Crystal & System & Theory & Remark & Result \\
\hline
a-In–Ga–Zn–O with cation ratio In:Ga:Zn = 1:2:1 & In atom (neighbours O at 2.09, 2.12, 2.16, 2.18, 2.19 and 2.21 Å; nearest metal Ga at 2.92 Å; 3.28 Å from the defect) at interstitial H (charge 0; as H on metal; nearest metals Zn at 1.8 Å, Ga at 2.2 Å, In at 3.2 Å, In at 3.3 Å and Ga at 3.3 Å) & LAK on r2SCAN geometries & a learned potential made the glass; the structure isn't a minimum in HSE06; the isotropic part lacks core polarization; this form is never the stable one in HSE06 & isotropic ¹¹⁵In HFCC -40.8 MHz; weakest principal hyperfine coupling to the indium-115 nucleus -39.2 MHz; principal ¹¹⁵In hyperfine coupling constant of intermediate magnitude -40.6 MHz; ¹¹⁵In hyperfine coupling tensor principal component (largest in magnitude) -42.7 MHz \\
amorphous In-Ga-Zn oxide (In:Ga:Zn = 3:1:2) & In atom (neighbours O at 2.07, 2.10, 2.11, 2.21 and 2.41 Å; nearest metal Zn at 3.01 Å; 2.28 Å from the defect) at an O vacancy (charge +1; the missing O was bonded to 4 In; nearest metals In at 1.9 Å, In at 2.2 Å, In at 2.3 Å, In at 2.4 Å and Ga at 3.4 Å) & LAK on r2SCAN geometries & not checked against measurements; a learned potential made the glass; it may ionize in a larger cell; the isotropic part lacks core polarization & isotropic ¹¹⁵In HFCC 63.0 MHz; weakest principal hyperfine coupling to the indium-115 nucleus 58.0 MHz; principal ¹¹⁵In hyperfine coupling constant of intermediate magnitude 58.0 MHz; ¹¹⁵In hyperfine coupling tensor principal component (largest in magnitude) 74.0 MHz \\
a-InGaZnO$_{4}$ model prepared by cooling at 3 K/ps & In atom (neighbours O at 2.07, 2.10, 2.15, 2.19, 2.32 and 2.39 Å; nearest metal In at 3.20 Å; 3.29 Å from the defect) at interstitial H (charge 0; as H on metal; nearest metals Zn at 1.7 Å, Zn at 1.7 Å, Ga at 2.8 Å, In at 3.1 Å and In at 3.2 Å) & LAK on r2SCAN geometries & a learned potential made the glass; the structure isn't a minimum in HSE06; the isotropic part lacks core polarization; this form is never the stable one in HSE06 & isotropic ¹¹⁵In HFCC -49.6 MHz; weakest principal hyperfine coupling to the indium-115 nucleus -47.9 MHz; principal ¹¹⁵In hyperfine coupling constant of intermediate magnitude -49.3 MHz; ¹¹⁵In hyperfine coupling tensor principal component (largest in magnitude) -51.6 MHz \\
a-In–Ga–Zn–O with cation ratio In:Ga:Zn = 4:2:3 & In atom (neighbours O at 2.08, 2.12, 2.12, 2.18 and 2.22 Å; nearest metal In at 3.21 Å; 4.5 Å from the defect) at an O vacancy (charge +1; the missing O was bonded to 3 In; nearest metals In at 2.1 Å, In at 2.1 Å, In at 2.5 Å, Zn at 2.9 Å and In at 3.3 Å) & LAK on r2SCAN geometries & not checked against measurements; a learned potential made the glass; it may ionize in a larger cell; the isotropic part lacks core polarization; this form is never the stable one in HSE06 & isotropic ¹¹⁵In HFCC 159 MHz; weakest principal hyperfine coupling to the indium-115 nucleus 158 MHz; principal ¹¹⁵In hyperfine coupling constant of intermediate magnitude 159 MHz; ¹¹⁵In hyperfine coupling tensor principal component (largest in magnitude) 161 MHz \\
a-In–Ga–Zn–O with cation ratio In:Ga:Zn = 5:1:3 & In atom (neighbours O at 2.10, 2.13, 2.16, 2.17 and 2.37 Å; nearest metal Zn at 3.14 Å; 4.16 Å from the defect) at an O vacancy (charge +1; the missing O was bonded to 3 In and 1 Zn; nearest metals Zn at 1.8 Å, In at 2.1 Å, In at 2.2 Å, In at 2.8 Å and Zn at 3.0 Å) & HSE06 on r2SCAN geometries & not checked against measurements; a learned potential made the glass; it may ionize in a larger cell; this method's Ga and In couplings were 30 to 70% too small in two measured radicals; the isotropic part lacks core polarization; this form is never the stable one in HSE06 & isotropic ¹¹⁵In HFCC 162 MHz; weakest principal hyperfine coupling to the indium-115 nucleus 161 MHz; principal ¹¹⁵In hyperfine coupling constant of intermediate magnitude 161 MHz; ¹¹⁵In hyperfine coupling tensor principal component (largest in magnitude) 165 MHz \\
a-In–Ga–Zn–O with cation ratio In:Ga:Zn = 2:1:3 & In atom (neighbours O at 2.03, 2.17, 2.20 and 2.27 Å; nearest metal Zn at 2.78 Å; 1.98 Å from the defect) with the most spin in its sphere at an O vacancy (charge +1; the missing O was bonded to 1 In and 2 Zn; nearest metals Zn at 1.6 Å, In at 2.0 Å, Zn at 2.5 Å, Zn at 3.3 Å and Zn at 3.4 Å) & HSE06 on r2SCAN geometries & not checked against measurements; a learned potential made the glass; the structure isn't a minimum in HSE06; it may ionize in a larger cell; this method's Ga and In couplings were 30 to 70% too small in two measured radicals; the isotropic part lacks core polarization; this form is never the stable one in HSE06 & isotropic ¹¹⁵In HFCC 2504 MHz; weakest principal hyperfine coupling to the indium-115 nucleus 2437 MHz; principal ¹¹⁵In hyperfine coupling constant of intermediate magnitude 2442 MHz; ¹¹⁵In hyperfine coupling tensor principal component (largest in magnitude) 2635 MHz \\
a-In–Ga–Zn–O with cation ratio In:Ga:Zn = 1:3:2 & In atom (neighbours O at 2.10, 2.10, 2.10, 2.15 and 2.27 Å; nearest metal Ga at 2.98 Å; 4.73 Å from the defect) at an O vacancy (charge +1; the missing O was bonded to 1 In and 2 Ga; nearest metals In at 2.1 Å, Ga at 2.1 Å, Ga at 2.8 Å, Ga at 3.2 Å and Ga at 3.3 Å) & DFT-r2SCAN & not checked against measurements; a learned potential made the glass; it may ionize in a larger cell; this method's Ga and In couplings were 30 to 70% too small in two measured radicals; the isotropic part lacks core polarization; this form is never the stable one in HSE06 & isotropic ¹¹⁵In HFCC 292 MHz; weakest principal hyperfine coupling to the indium-115 nucleus 288 MHz; principal ¹¹⁵In hyperfine coupling constant of intermediate magnitude 289 MHz; ¹¹⁵In hyperfine coupling tensor principal component (largest in magnitude) 299 MHz \\
amorphous In-Zn-O with In:Zn = 1:3 & In atom (neighbours O at 2.05, 2.06 and 2.11 Å; nearest metal Zn at 3.16 Å; 1.77 Å from the defect) with the most spin in its sphere at an O vacancy (charge +1; the missing O was bonded to 2 In and 2 Zn; nearest metals In at 1.8 Å, In at 2.3 Å, Zn at 2.5 Å, Zn at 2.9 Å and Zn at 2.9 Å) & LAK on r2SCAN geometries & not checked against measurements; a learned potential made the glass; it may ionize in a larger cell; the isotropic part lacks core polarization; this form is never the stable one in HSE06 & isotropic ¹¹⁵In HFCC 2799 MHz; weakest principal hyperfine coupling to the indium-115 nucleus 2721 MHz; principal ¹¹⁵In hyperfine coupling constant of intermediate magnitude 2724 MHz; ¹¹⁵In hyperfine coupling tensor principal component (largest in magnitude) 2953 MHz \\
amorphous In-Zn oxide (In:Zn = 2:1) & In atom (neighbours O at 2.07, 2.08, 2.23, 2.25, 2.43 and 2.59 Å; nearest metal In at 3.29 Å; 5.42 Å from the defect) at an O vacancy (charge +1; the missing O was bonded to 3 In; nearest metals In at 1.8 Å, In at 2.3 Å, In at 3.4 Å, In at 3.6 Å and In at 3.7 Å) & HSE06 on r2SCAN geometries & not checked against measurements; a learned potential made the glass; it may ionize in a larger cell; this method's Ga and In couplings were 30 to 70% too small in two measured radicals; the isotropic part lacks core polarization; this form is never the stable one in HSE06 & isotropic ¹¹⁵In HFCC 94.0 MHz; weakest principal hyperfine coupling to the indium-115 nucleus 90.0 MHz; principal ¹¹⁵In hyperfine coupling constant of intermediate magnitude 90.0 MHz; ¹¹⁵In hyperfine coupling tensor principal component (largest in magnitude) 101 MHz \\
a-In–Ga–Zn–O with cation ratio In:Ga:Zn = 2:1:1 & In atom (neighbours O at 2.14, 2.15, 2.17, 2.17 and 2.41 Å; nearest metal Ga at 3.15 Å; 2.27 Å from the defect) at an O vacancy (charge +1; the missing O was bonded to 3 In and 1 Zn; nearest metals In at 2.1 Å, Zn at 2.2 Å, In at 2.3 Å, In at 2.5 Å and Ga at 3.3 Å) & DFT-r2SCAN & not checked against measurements; a learned potential made the glass; it may ionize in a larger cell; this method's Ga and In couplings were 30 to 70% too small in two measured radicals; the isotropic part lacks core polarization; this form is never the stable one in HSE06 & isotropic ¹¹⁵In HFCC 1284 MHz; weakest principal hyperfine coupling to the indium-115 nucleus 1260 MHz; principal ¹¹⁵In hyperfine coupling constant of intermediate magnitude 1262 MHz; ¹¹⁵In hyperfine coupling tensor principal component (largest in magnitude) 1328 MHz \\
a-In–Ga–Zn–O with cation ratio In:Ga:Zn = 2:1:2 & In atom (neighbours O at 2.08, 2.13, 2.13, 2.17, 2.34 and 2.50 Å; nearest metal Ga at 2.88 Å; 5.6 Å from the defect) at an O vacancy (charge +1; the missing O was bonded to 1 In, 1 Ga and 1 Zn; nearest metals In at 2.1 Å, Zn at 2.2 Å, Ga at 2.5 Å, Zn at 3.4 Å and Zn at 3.5 Å) & LAK on r2SCAN geometries & not checked against measurements; a learned potential made the glass; it may ionize in a larger cell; the isotropic part lacks core polarization; this form is never the stable one in HSE06 & isotropic ¹¹⁵In HFCC 88.0 MHz; weakest principal hyperfine coupling to the indium-115 nucleus 86.0 MHz; principal ¹¹⁵In hyperfine coupling constant of intermediate magnitude 86.0 MHz; ¹¹⁵In hyperfine coupling tensor principal component (largest in magnitude) 93.0 MHz \\
amorphous In-Ga oxide (In:Ga = 1:2) & In atom (neighbours O at 2.04, 2.13, 2.14, 2.23 and 2.23 Å; nearest metal Ga at 2.95 Å; 4.39 Å from the defect) at an O vacancy (charge +1; the missing O was bonded to 1 In and 2 Ga; nearest metals Ga at 1.8 Å, Ga at 1.9 Å, In at 2.0 Å, Ga at 3.0 Å and Ga at 3.3 Å) & DFT-r2SCAN & not checked against measurements; a learned potential made the glass; this method's Ga and In couplings were 30 to 70% too small in two measured radicals; the isotropic part lacks core polarization; this form is never the stable one in HSE06 & isotropic ¹¹⁵In HFCC 172 MHz; weakest principal hyperfine coupling to the indium-115 nucleus 171 MHz; principal ¹¹⁵In hyperfine coupling constant of intermediate magnitude 171 MHz; ¹¹⁵In hyperfine coupling tensor principal component (largest in magnitude) 176 MHz \\
a-In–Ga–Zn–O with cation ratio In:Ga:Zn = 4:1:1 & In atom (neighbours O at 2.12, 2.15, 2.17, 2.26 and 2.30 Å; nearest metal Ga at 3.23 Å; 1.9 Å from the defect) at an O vacancy holding one H (charge 0; as H on metal; the missing O was bonded to 3 In and 1 Zn; nearest metals In at 1.9 Å, Ga at 1.9 Å, In at 2.5 Å, In at 3.0 Å and Zn at 3.0 Å) & DFT-r2SCAN & not checked against measurements; a learned potential made the glass; the structure isn't a minimum in HSE06; it may ionize in a larger cell; this method's Ga and In couplings were 30 to 70% too small in two measured radicals; the isotropic part lacks core polarization; this form is never the stable one in HSE06 & isotropic ¹¹⁵In HFCC 1225 MHz; weakest principal hyperfine coupling to the indium-115 nucleus 1175 MHz; principal ¹¹⁵In hyperfine coupling constant of intermediate magnitude 1179 MHz; ¹¹⁵In hyperfine coupling tensor principal component (largest in magnitude) 1322 MHz \\
amorphous In-Ga-O with In:Ga = 1:1 & metal with the most spin at an O vacancy holding one H (charge 0; with one electron trapped on metals) & DFT-r2SCAN & not checked against measurements; a learned potential made the glass; this method's Ga and In couplings were 30 to 70% too small in two measured radicals; the isotropic part lacks core polarization; such forms are almost never the stable ones; some sites may ionize in a larger cell & isotropic ¹¹⁵In hyperfine coupling (mean over 4 sites where that is In) 5788 MHz; A$_{iso}$(¹¹⁵In) (min. of 4 sites where that metal is In) 3321 MHz; maximum isotropic ¹¹⁵In hyperfine coupling constant among 4 sites where that atom is In 7643 MHz; scatter (1σ) of the isotropic ¹¹⁵In hyperfine coupling (over 4 sites where that is In) 2056 MHz \\
amorphous In-Ga-Zn oxide (In:Ga:Zn = 3:1:1) & In atom (neighbours O at 2.11, 2.16, 2.17, 2.17, 2.22 and 2.35 Å; nearest metal Zn at 2.95 Å; 3.39 Å from the defect) at an O vacancy holding one H (charge 0; as H on metal; the missing O was bonded to 3 In and 1 Ga; nearest metals Ga at 1.6 Å, In at 2.3 Å, In at 2.5 Å, In at 3.6 Å and Ga at 3.8 Å) & DFT-r2SCAN & not checked against measurements; a learned potential made the glass; it may ionize in a larger cell; this method's Ga and In couplings were 30 to 70% too small in two measured radicals; the isotropic part lacks core polarization; this form is never the stable one in HSE06 & isotropic ¹¹⁵In HFCC 114 MHz; weakest principal hyperfine coupling to the indium-115 nucleus 109 MHz; principal ¹¹⁵In hyperfine coupling constant of intermediate magnitude 110 MHz; ¹¹⁵In hyperfine coupling tensor principal component (largest in magnitude) 124 MHz \\
amorphous In-Zn-O with In:Zn = 1:2 & In atom (neighbours O at 2.13, 2.13, 2.14, 2.23, 2.24 and 2.35 Å; nearest metal Zn at 2.98 Å; 3.66 Å from the defect) at interstitial H (charge 0; as H on metal; nearest metals Zn at 1.7 Å, Zn at 1.8 Å, In at 2.8 Å, Zn at 2.9 Å and Zn at 3.3 Å) & HSE06 on r2SCAN geometries & a learned potential made the glass; the structure isn't a minimum in HSE06; this method's Ga and In couplings were 30 to 70% too small in two measured radicals; the isotropic part lacks core polarization; this form is never the stable one in HSE06 & isotropic ¹¹⁵In HFCC -74.3 MHz; weakest principal hyperfine coupling to the indium-115 nucleus -73.8 MHz; principal ¹¹⁵In hyperfine coupling constant of intermediate magnitude -74.5 MHz; ¹¹⁵In hyperfine coupling tensor principal component (largest in magnitude) -74.5 MHz \\
a-In–Ga–Zn–O with cation ratio In:Ga:Zn = 5:1:6 & In atom (neighbours O at 2.09, 2.10 and 2.13 Å; nearest metal Zn at 3.06 Å; 2.38 Å from the defect) with the most spin in its sphere at an O vacancy holding two H (charge +1; as one H on metal and a hydroxyl; the missing O was bonded to 2 In and 1 Ga; nearest metals Ga at 1.9 Å, In at 2.4 Å, In at 2.5 Å, Zn at 3.2 Å and Zn at 3.7 Å) & HSE06 on r2SCAN geometries & not checked against measurements; a learned potential made the glass; this method's Ga and In couplings were 30 to 70% too small in two measured radicals; the isotropic part lacks core polarization; this form is never the stable one in HSE06 & isotropic ¹¹⁵In HFCC 6739 MHz; weakest principal hyperfine coupling to the indium-115 nucleus 6628 MHz; principal ¹¹⁵In hyperfine coupling constant of intermediate magnitude 6632 MHz; ¹¹⁵In hyperfine coupling tensor principal component (largest in magnitude) 6957 MHz \\